Task: estimate the AM05 result for the point defect V_C (q = 0) (site 1 of 2) in Al3Ti2Hf4C3 (space group C2/c) (24-atom simulation cell).
Answer: density of states N(E) averaged over approximately E_F ± 0.4 eV 0.476 states/eV per atom

Task: estimate the HSE06 result for Cd substituting for In (site 3 of 3) in NiIn6 (space group P4/mmm) (1 in 24).
Answer: density of states N(E) averaged over approximately E_F ± 0.4 eV 0.407 states/eV per atom

Task: estimate the r2SCAN+rVV10 result for the point defect Pt_Rh (q = 0) (site 2 of 3) in PtRh6Mn (space group Pmmm) (32-atom simulation cell).
Answer: density of states N(E) averaged over approximately E_F ± 0.4 eV 1.269 states/eV per atom, spin polarisation near the Fermi level 0.12 %, net spin magnetic moment per cell 0.884 μ_B and maximum spin magnetic moment on a single atom 3.820 μ_B

Task: estimate the PBEsol result for Na2RaSiS4 (space group I-42m).
Answer: calculated E_gap 2.93 eV

Q: What does PBEsol give for HoOH (space group F-43m)?
A: The V/N is 11.8 Å3/atom.

Task: estimate the rev-vdW-DF2 result for the point defect F_N in Zr6Hf3N (space group Cmc21) (sublattice concentration 1/4).
Answer: density of states N(E) averaged over approximately E_F ± 0.4 eV 0.850 states/eV per atom

Q: What does rVV10 give for a two-dimensional (2D) nanosheet of silicon monotelluride (space group Cmc21) (1-layer-thick film)?
A: The CBM depth below vacuum is 4.29 eV.

Q: What does TPSS give for the point defect N_i (q = 0) in VTiGe (space group I4/mmm) (30-atom supercell, referenced to the pure elements) (remark: doubtful: it includes the strain energy of another functional's geometry)?
A: The defect formation energy is -2.25 eV.